crystal & space group & case & theory & remark & result \\
\hline
MnFe3Ni12 & P4/mmm & +1.6% biaxial strain in the (001) plane & DFT (PBE) & - & DOS within ~0.4 eV of E$_{F}$ 0.840 states/eV per atom; spin polarization near E$_{F}$ -42.97 %; maximum site-projected spin moment 3.292 μB \\
trigonal PbSi$_{11}$ & P3m1, no. 156 & - & DFT (r2SCAN) & doubtful & DOS within ~0.4 eV of E$_{F}$ 0.094 states/eV per atom \\
Zr2CN & P4/mmm & P4/mmm order with 22% unlike pairs & DFT (PBE) & - & DOS within ~0.4 eV of E$_{F}$ 0.259 states/eV per atom; ΔE relative to the P4mm configuration 16.30 meV atom⁻¹ \\
W2Mo2Se3Te5 & Pm & +2.25% shear strain between [100] and [010] & PBE+D3(BJ) & - & DOS within ~0.4 eV of E$_{F}$ 0.316 states/eV per atom; strain-induced change in total energy 2.022 meV atom⁻¹; τ$_{shear}$ 1.253 GPa \\
orthorhombic WMo2ReS8 & Pmm2, #25 & - & DFT (r2SCAN) & - & DOS within ~0.4 eV of E$_{F}$ 0.226 states/eV per atom \\
orthorhombic HfO$_{8}$TiV$_{2}$ & Imm2, no. 44 & +1.6% biaxial strain in the (001) plane & DFT (LDA) & - & DOS within ~0.4 eV of E$_{F}$ 0.383 states/eV per atom; spin polarization near E$_{F}$ 68.88 %; maximum site-projected spin moment 0.744 μB; strain-induced change in total energy 6.372 meV atom⁻¹; average in-plane normal stress (+ tensile, − compressive) 6.392 GPa \\
TaMoS4 & P-3m1 & +1.6% biaxial strain in the (10-10) plane & PBE+D3(BJ) & - & DOS within ~0.4 eV of E$_{F}$ 0.316 states/eV per atom; strain-induced change in total energy 3.228 meV atom⁻¹; average in-plane normal stress (+ tensile, − compressive) 1.932 GPa \\
trigonal Al$_{6}$C$_{10}$Hf$_{3}$Ti$_{3}$ & P$\bar{3}$m1, no. 164 & - & WC & - & DOS within ~0.4 eV of E$_{F}$ 0.119 states/eV per atom \\
Be12Cr & I4/mmm & - & WC & - & DOS within ~0.4 eV of E$_{F}$ 0.213 states/eV per atom; spin polarization near E$_{F}$ -3.48 %; maximum site-projected spin moment 1.695 μB \\
orthorhombic HfN$_{2}$V & Pmmm, no. 47 & -1.5% biaxial strain in the (001) plane & DFT (PBE) & - & DOS within ~0.4 eV of E$_{F}$ 0.358 states/eV per atom; maximum site-projected spin moment 1.704 μB; strain-induced change in total energy 9.640 meV atom⁻¹; average in-plane normal stress (+ tensile, − compressive) -9.934 GPa \\
Sb2Sr2CaCu2O8 & I4/mmm & - & RPBE & doubtful & DOS within ~0.4 eV of E$_{F}$ 0.160 states/eV per atom \\
trigonal SSb$_{8}$Se$_{3}$ & P3m1, no. 156 & - & DFT (LDA) & doubtful & DOS within ~0.4 eV of E$_{F}$ 0.443 states/eV per atom \\
orthorhombic O$_{8}$SiSnV$_{2}$ & Imm2, no. 44 & on the lattice of SnSiGe2O8 & DFT (PBEsol) & doubtful & DOS within ~0.4 eV of E$_{F}$ 0.323 states/eV per atom; spin polarization near E$_{F}$ 96.21 % \\
hexagonal C$_{2}$Cu$_{4}$F$_{3}$N$_{3}$ & P$\bar{6}$2m, no. 189 & - & PBE+D3(BJ) & doubtful & DOS within ~0.4 eV of E$_{F}$ 0.517 states/eV per atom \\
hexagonal C$_{2}$GeSn$_{3}$ & P6$_{3}$mc, no. 186 & -2.25% biaxial strain in the (0001) plane & revTPSS & - & DOS within ~0.4 eV of E$_{F}$ 0.331 states/eV per atom; strain-induced change in total energy 5.978 meV atom⁻¹; average in-plane normal stress (+ tensile, − compressive) -0.777 GPa \\
CaCdIn10 & P6/mmm & - & DFT (PBE) & - & DOS within ~0.4 eV of E$_{F}$ 0.513 states/eV per atom \\
tetragonal Al$_{3}$CNi$_{9}$ & P4/mmm, no. 123 & - & DFT (PBE) & - & DOS within ~0.4 eV of E$_{F}$ 0.641 states/eV per atom \\
trigonal AgCoNi & P3m1, no. 156 & -2.25% uniaxial strain along [0001], other dimensions held & vdW-DF & doubtful & DOS within ~0.4 eV of E$_{F}$ 1.188 states/eV per atom; maximum site-projected spin moment 1.740 μB; strain-induced change in total energy 4.448 meV atom⁻¹; axial stress under uniaxial loading (tensile positive) -4.733 GPa \\
tetragonal Co$_{4}$Fe$_{5}$Ni$_{3}$Pt$_{2}$ & P4mm, no. 99 & - & DFT (PBE) & - & DOS within ~0.4 eV of E$_{F}$ 0.989 states/eV per atom; spin polarization near E$_{F}$ -58.00 %; maximum site-projected spin moment 2.823 μB \\
WSe3 & P6/mmm & - & DFT (r2SCAN) & - & DOS within ~0.4 eV of E$_{F}$ 0.653 states/eV per atom \\
trigonal Ge$_{2}$InSbTe$_{5}$ & P3m1, no. 156 & +1.2% biaxial strain in the (0001) plane & r2SCAN+rVV10 & - & DOS within ~0.4 eV of E$_{F}$ 0.228 states/eV per atom; strain-induced change in total energy 1.722 meV atom⁻¹; average in-plane normal stress (+ tensile, − compressive) 0.842 GPa \\
orthorhombic HfMnZn & Ama2, no. 40 & - & RPBE & - & DOS within ~0.4 eV of E$_{F}$ 0.950 states/eV per atom; spin polarization near E$_{F}$ -23.28 %; maximum site-projected spin moment 2.722 μB \\
monoclinic MoSe$_{3}$Te$_{5}$W$_{3}$ & Pm, no. 6 & - & r2SCAN+rVV10 & - & DOS within ~0.4 eV of E$_{F}$ 0.224 states/eV per atom \\
cubic Os$_{4}$Sb$_{12}$Y & Im$\bar{3}$, no. 204 & - & r2SCAN+D3(BJ) & doubtful & DOS within ~0.4 eV of E$_{F}$ 0.313 states/eV per atom \\